Calculated properties

* gas-phase dissociative ionization e⁻ + BH3(NMe3) → BH2(NMe3) + H⁺ + 2 e⁻: CCSD(T)//ωB97X-D3(BJ) (remark: not checked against measurements) 0 K thermochemical threshold energy 17.94 eV